DFT results

Compound & Symmetry & Functional & Result & measured \\
\hline
barium magnesium arsenide BaMgAs & I4/mmm & r2SCAN & computed E$_g$ 0.00 eV & - \\
Th2PN2 & C2/m & r2SCAN & net magnetic moment μ 0.00 Bohr magnetons per atom & - \\
lanthanum nickel phosphide LaNi$_2$P$_2$ & I4/mmm & the RPA on formation and cohesion (on PBEsol's orbitals) & formation energy from exact exchange plus RPA correlation (EXX+RPA) -0.96 eV/atom & - \\
magnesium copper hydride MgCu$_3$H & Pm-3m & r2SCAN & net magnetic moment μ 0.00 Bohr magnetons per atom & - \\
calcium gallium arsenide Ca$_5$Ga$_2$As$_6$ & Pbam & r2SCAN & calculated density 4.22 g/cm^3; decomposition energy (negative if stable) -16 meV atom⁻¹; E$_{coh}$ per atom 3.69 eV/atom & density 4.218 g/cm³ (orthorhombic, X-ray density) \\
iron niobium bromide FeNbBr$_6$ & P1 & r²SCAN+U & calculated density 4.22 g/cm^3; decomposition energy (negative if stable) 23 meV atom⁻¹ & - \\
Na2PdO2 & Immm & HSE06 & computed E$_g$ 3.11 eV & - \\
Fe$_7$Ge$_4$O$_{16}$ & P2/m & r²SCAN+U & heat of formation -1.72 eV/atom & - \\
Cr5O12 & Fmm2 & r²SCAN+rVV10 & shear modulus 36 GPa; E-modulus 83 GPa & - \\
LuAlWO6 & P312 & r2SCAN & ion-clamped dielectric constant (r²SCAN) 4.25 & - \\
BaPbAu$_2$Cl$_4$F$_2$ & Cmm2 & HSE06 & computed minimum direct band gap 3.08 eV & - \\
Na$_2$SiSe$_3$ & C2/m & HSE06 & computed minimum direct band gap 3.58 eV & - \\